DFT results

1. m-zirconia, Si_Zr, charge +1, spin 1/2, about C1 symmetry, nucleus: Zr with 7 O at 2.04 to 2.30 Å, 3.51 Å from the atom with the most spin: r2SCAN on HSE06 geometries (remark: the isotropic part lacks core polarization; in a test radical the isotropic part was over 25% off the all-electron value) b(⁹¹Zr) (axial hf coupling, A∥ = a + 2b) -0.37 MHz